1. CHCHCHCHC* dissociation into CHCHCHC* and CH* on Pt(111): optB88-vdW//rev-vdW-DF2 (remark: the same calculation in rev-vdW-DF2 missed its lab check) activation barrier from the adsorbed reactant 1.27 eV
2. reaction Mo(C6H6)* → Mo(cyclo[CCHCHCHCHCH])* + H* on Mo(321): rev-vdW-DF2 (remark: this method missed its lab check; an adsorbate's ring lies on the surface, and has nearly left its metal; the barrier may be too low, as DFT didn't follow the whole path) activation barrier from the adsorbed reactant 0.76 eV
3. the reaction Rh(CH2CHCHCH2)(Cp)* → Rh(CH2CHCHCH)(Cp)* + H* on Rh(111) precovered with 7.6 CO per nm², 1.57 nm² cell: rev-vdW-DF2 (remark: this method missed its lab check on clean surfaces' barriers; an adsorbate's ring lies on the surface, and has nearly left its metal; only an estimate, as no saddle converged) activation barrier from the adsorbed reactant 0.98 eV
4. the reaction Ru(acac)2(CO)2* → Ru(acac)(CO)2* + acac* on Ru(10-15) precovered with 5.9 CO per nm², 1.69 nm² cell, acac: acetylacetonate: r²SCAN+rVV10//rev-vdW-DF2 (remark: the same calculation in rev-vdW-DF2 missed its lab check on clean surfaces' barriers; DFT didn't follow the whole path) activation barrier from the adsorbed reactant 1.51 eV